{"formula": "Ca2OsO6", "sg": "P-3", "xc": "SevenNet-l3i5+D3(BJ) (machine-learned potential)", "remark": "without LO-TO splitting", "maximum zone-center phonon frequency (no LO-TO splitting) [1/cm]": 759}
{"formula": "Ta2NiIrPt2Zn2", "sg": "C222", "case": "+1.6% (001) biaxial strain", "xc": "CHGNet 0.3.0 (machine-learned potential)", "remark": "without LO-TO splitting", "maximum zone-center phonon frequency (no LO-TO splitting) [1/cm]": 154}
{"formula": "Mg2NiAg", "sg": "Fm-3m", "xc": "EAM (force field)", "remark": "without LO-TO splitting", "maximum zone-center phonon frequency (no LO-TO splitting) [1/cm]": 263}
{"formula": "TaNi6Tl", "sg": "P4/mmm", "xc": "DFT-r2SCAN", "remark": "without LO-TO splitting", "maximum zone-center phonon frequency (no LO-TO splitting) [1/cm]": 255}
{"formula": "KB2TaO6", "sg": "R-3", "xc": "DFT-PBEsol", "remark": "without LO-TO splitting", "maximum zone-center phonon frequency (no LO-TO splitting) [1/cm]": 1228}
{"formula": "CoNi3", "sg": "R-3m", "case": "+2.4% (0001) biaxial strain", "xc": "DFT-r2SCAN", "remark": "without LO-TO splitting", "maximum zone-center phonon frequency (no LO-TO splitting) [1/cm]": 298}
{"formula": "Ti2SSeTe2", "sg": "P3m1", "xc": "rVV10", "remark": "without LO-TO splitting", "maximum zone-center phonon frequency (no LO-TO splitting) [1/cm]": 320}
{"formula": "SrHgSn", "sg": "P63mc", "xc": "PET-MAD-S 1.6 (machine-learned potential)", "remark": "without LO-TO splitting", "maximum zone-center phonon frequency (no LO-TO splitting) [1/cm]": 134}
{"formula": "PtNiGeSi", "sg": "Pmc21", "xc": "DFT-PBEsol", "remark": "without LO-TO splitting", "maximum zone-center phonon frequency (no LO-TO splitting) [1/cm]": 392}
{"formula": "Cs2CaCd2Se4", "sg": "C2/m", "case": "-3% (010) biaxial strain", "xc": "DFT-PBEsol", "remark": "without LO-TO splitting", "maximum zone-center phonon frequency (no LO-TO splitting) [1/cm]": 214}
{"formula": "Mg2NF", "sg": "I41/amd", "case": "+2% (110) biaxial strain", "xc": "DFT-PBEsol", "remark": "without LO-TO splitting", "maximum zone-center phonon frequency (no LO-TO splitting) [1/cm]": 541}
{"formula": "Zr2Au4ZnAl", "sg": "P-3m1", "xc": "PET-OMat-S (machine-learned potential)", "remark": "without LO-TO splitting", "maximum zone-center phonon frequency (no LO-TO splitting) [1/cm]": 260}